DFT results

PBEsol run on isolated W adatom on a pseudomorphic Ir monolayer on Cu(111) (remark: the same calculation in r2SCAN+rVV10 missed its lab check on metal adatoms; the adatom is metastable, as it's lower once it enters or rearranges the surface; the adatom is partly embedded, or the surface buckles under it; the added element's arrangement is assumed) finished: adatom binding energy relative to the free atom (negative = bound) = -7.131 eV